Computed values

* amorphous InGaZnO$_{4}$ quenched at 3 K/ps, In atom (bonded to 5 O at 2.10 to 2.20 Å), melt-quench model no. 5, without defects: r²SCAN (remark: such values missed their lab check, which had only other elements; a learned potential made the glass) ¹¹⁵In nuclear quadrupole coupling constant (C_Q) -131 MHz, EFG asymmetry parameter η 0.56
* amorphous 3:1:1 indium-gallium-zinc oxide, In atom (bonded to 5 O; to 6 O without the defect; 3.75 Å from the defect) at an O vacancy holding two H (charge +2; as one H on metal and a hydroxyl; the missing O was bonded to 3 In and 1 Ga; nearest metals Ga at 1.7 Å, In at 2.3 Å, In at 2.6 Å, In at 2.9 Å and In at 3.3 Å): r²SCAN (remark: such values missed their lab check, which had only other elements; a learned potential made the glass) ¹¹⁵In nuclear quadrupole coupling constant (C_Q) 216 MHz, EFG asymmetry parameter η 0.88